| crystal | symmetry | case | functional | heat of solution of Ir on Si's site [eV] | heat of solution of Ir on Si's site at saturation [eV] | change of volume by one atom of Ir on Si's site [Å³] | binding energy of Ir on Si's site with a vacancy [eV] |
|---|---|---|---|---|---|---|---|
| FeB-type hafnium monosilicide | Pnma | Ir in dilute solid solution | r2SCAN | -0.78 | 0.99 | 7.1 | -0.39 |